Simulation summary

Formula  Symmetry  Case  Method  Remark  Result
Heusler AlCu₂Hf  Fm-3m  neutral copper vacancy (VCu), supercell size: 32 atoms, reference: pure elements  GAM  -  formation energy 0.79 eV
LaYAu2Ge2  Imm2  -  DFT (r2SCAN)  doubtful: the cell and its end members may not have kept one structure  ΔH_mix relative to LaAuGe (P63/mmc) and YAuGe (P63/mmc) 15.14 meV/atom
Cr2Pd9Sb  P4/mmm  -  DFT (PBEsol)  -  density of electronic states g(E) within roughly 0.4 eV on either side of the Fermi level 0.968 states/eV per atom; spin polarization P close to the Fermi level 48.58 %; maximum local spin moment 2.917 Bohr magnetons
Al₂BaS₂Se₂  Cccm  -  DD-r2SCANH  -  theoretical energy band gap 5.01 eV